DFT results

Formula	Space group	Functional	Remark	Formation energy from the elements [eV per atom]
W2PtPd3	Pmm2, orthorhombic	BLYP	-	-0.12
In4AlP5	R3m, rhombohedral	optB88-vdW	doubtful: it includes the strain energy of another functional's geometry	-0.31
MgZnCdHgSe4	I-4	HSE	-	-0.83
BiInSb2Te6	Imm2	PET-OMAD-S (machine-learned potential)	-	-0.11